Calculated properties

According to DFT (r2SCAN), orthorhombic GdScO3 has an elongation ratio of the Wulff shape of 1.04, a flatness of the equilibrium crystal shape of 1.03, a weighted surface energy of the Wulff shape of 1.368 J m⁻² and a formation energy ΔEf for a 5 nm crystallite of -3.659 eV per atom. According to r2SCAN+rVV10, CuC3N7H2 (P21/c, monoclinic) has an elongation ratio of the Wulff shape of 1.06, a flatness of the equilibrium crystal shape of 1.86, a dominant facet family's share of the equilibrium crystal shape (ECS) area of 43 %, a weighted surface energy of the Wulff shape of 0.38 J m⁻², a formation energy ΔEf for a 5 nm crystallite of 0.172 eV per atom and a sphericity of the Wulff shape of 0.84. According to DFT (r2SCAN), Nb5Ga3B (P63/mcm, hexagonal) has an elongation ratio of the Wulff shape of 1.13, a flatness of the equilibrium crystal shape of 1, a dominant facet family's share of the equilibrium crystal shape (ECS) area of 49 %, a weighted surface energy of the Wulff shape of 2.306 J m⁻², a formation energy ΔEf for a 5 nm crystallite of -0.267 eV per atom and a sphericity of the Wulff shape of 0.95. At the DFT (r2SCAN) level, Hf2GaSb3 (P-4m2, tetragonal) shows an elongation ratio of the Wulff shape of 1, a flatness of the equilibrium crystal shape of 1.2, a dominant facet family's share of the equilibrium crystal shape (ECS) area of 23.6 %, a weighted surface energy of the Wulff shape of 1.02 J m⁻², a formation energy ΔEf for a 5 nm crystallite of -0.333 eV per atom and a sphericity of the Wulff shape of 0.95.